Simulation summary

Crystal; Space group; Method; Mean atomic volume [Å³/atom]
HeCoF3; #140; r²SCAN+U; 11.1
FeCoIrAl; #129; r²SCAN; 12.6
Co3GaSnS2; #166; GGA-PBE; 14.9
UTa4N4; #87; r²SCAN; 12.6